DFT results

## Ag3P11 (Cm), under 3 GPa pressure
revTPSS results
computed VBM–CBM gap: 0.64 eV